Computed values

Q: What does r²SCAN+rVV10 give for CH4/TiO2-terminated tetragonal SrTiO3(001) (clean) (molecularly adsorbed at 0.83 per nm²) (remark: the real surface's reconstruction is left out)?
A: The shortest C(adsorbate)-Ti(surface) bond length is 2.84 Å and the largest change in d(C–H) from the free to the adsorbed molecule is 0.006 Å.

Q: What does r²SCAN+rVV10 give for ZnEt2 adsorbed on fluorinated anatase TiO2(001), with 4.7 terminal F per nm² (molecularly adsorbed at 0.78 per nm²) (remark: the real surface's reconstruction is left out)?
A: The shortest C(adsorbate)-Ti(surface) bond length is 2.30 Å, the shortest Zn(adsorbate)-O(surface) bond length is 2.06 Å, the largest change in d(Zn–C) from the free to the adsorbed molecule is 0.154 Å, the largest change in d(C–H) from the free to the adsorbed molecule is 0.012 Å and the maximum change in C–C bond length upon adsorption is -0.011 Å.